Simulation summary

Compound, Symmetry, Functional, Result
monoclinic Sr2IrZn, #11, r2SCAN, density 6.461 g/cc; average nearest-neighbor distance ⟨dNN⟩ 2.821 angstrom; cell parameter a 6.162 angstrom; b-axis length 4.333 angstrom; cell length c 8.798 angstrom; β (conventional cell) 108.7 °
trigonal ZrMoSe2Te2, #164, r2SCAN+rVV10, density 6.668 g/cc; average nearest-neighbor distance ⟨dNN⟩ 2.729 angstrom; cell parameter a 3.660 angstrom; cell length c 12.89 angstrom; mean bond length between the Mo site and its 6 nearest neighbours 2.596 angstrom
hexagonal Ni2Co3In3, #189, r2SCAN, density 8.714 g/cc; average nearest-neighbor distance ⟨dNN⟩ 2.507 angstrom; cell parameter a 5.995 angstrom; cell length c 3.910 angstrom; mean bond length between the Ni site and its 9 nearest neighbours 2.611 angstrom
tetragonal Sc2Rh4PbAl, #123, r2SCAN, density 9.571 g/cc; average nearest-neighbor distance ⟨dNN⟩ 2.715 angstrom; cell parameter a 4.358 angstrom; cell length c 6.722 angstrom; mean bond length between the Pb site and its 14 nearest neighbours 2.978 angstrom